At the r2SCAN+rVV10 level, polar orthorhombic (Pca21) Hf0.5Zr0.5O2 ((011) film at 0% biaxial strain, one quasi-random Hf16Zr16O64 cell) shows a Z*(Hf), mean of 5.25 e, a Z*(Zr), mean of 5.33 e and a Z*(O), mean of -2.65 e.

According to r2SCAN+rVV10, polar orthorhombic HfO2 (space group Pca2₁) ((111) film at -2% biaxial strain) has a Z*(Hf), mean of 5.21 e and a Z*(O), mean of -2.60 e.